{"formula": "Cd₄Hg₂Se₂TeS₃", "sg": "C2", "xc": "r²SCAN+D3(BJ)", "effective mass of electrons [m_0]": 0.07}
{"formula": "LaGaOSeS", "sg": "P2₁/m", "xc": "DFT-PBEsol", "effective mass of electrons [m_0]": 0.69}
{"formula": "Al₂AsSb", "sg": "Pmn2₁", "xc": "DFT-PBEsol", "effective mass of electrons [m_0]": 0.22}
{"formula": "La₂OSeF₂", "sg": "R3̄m", "xc": "DFT-PBEsol", "effective mass of electrons [m_0]": 1.48}
{"formula": "Rb₂TlCO₃F", "sg": "P2₁/m", "xc": "DFT-PBEsol", "effective mass of electrons [m_0]": 0.87}
{"formula": "CsSr₂F₅", "sg": "I4/mmm", "xc": "rev-vdW-DF2", "effective mass of electrons [m_0]": 0.52}
{"formula": "MgHg₂Zn₂Te₅", "sg": "Imm2", "xc": "DFT (r2SCAN)", "effective mass of electrons [m_0]": 0.08}
{"formula": "NaCdPO₄ (sodium cadmium phosphate)", "sg": "I4̄", "xc": "DFT-PBEsol", "effective mass of electrons [m_0]": 0.53}
{"formula": "Na₂ThAs₂", "sg": "P3̄m1", "xc": "WC", "effective mass of electrons [m_0]": 0.56}
{"formula": "SrZnW₂O₈", "sg": "I4̄", "xc": "DFT (r2SCAN)", "effective mass of electrons [m_0]": 0.91}
{"formula": "NaIrS₂", "sg": "R3̄m", "xc": "DFT (r2SCAN)", "effective mass of electrons [m_0]": 0.32}
{"formula": "CsKRb₂Te₂", "sg": "P3̄m1", "xc": "DFT-PBEsol", "effective mass of electrons [m_0]": 0.22}
{"formula": "KAlPH", "sg": "P6₃mc", "xc": "DFT-PBEsol", "effective mass of electrons [m_0]": 0.42}
{"formula": "ScNiAs", "sg": "F-43m", "xc": "DFT (LDA)", "effective mass of electrons [m_0]": 1.01}
{"formula": "LiPbCl₃", "sg": "Pm", "xc": "mBJ", "effective mass of electrons [m_0]": 1.14}
{"formula": "CsRbNa₂S₂", "sg": "P4mm", "xc": "vdW-DF2", "effective mass of electrons [m_0]": 0.27}